Simulation summary

Within GGA-PBEsol, the band of the rock of CH3 bonded to C (mixed with the C-C stretch of CH3 bonded to C; 2 modes per cell) at the reacting site before the step O-H* + O-Ru(EtCp)* → (O)2Ru* + EtCpH (earlier: Ru(EtCp)(dmpd) binds at O-H and loses dmpd as Hdmpd; dmpd = 2,4-dimethylpentadienyl) on amorphous SiO2 slab bearing 4.1 OH per square nanometer of surface (lateral cell size 1.5 nm²) (remark: such values missed their lab check in r2SCAN+rVV10; one small patch, and a learned potential made the glass) is found to have a harmonic vibrational frequency (intensity-weighted average) of 1050 cm⁻¹.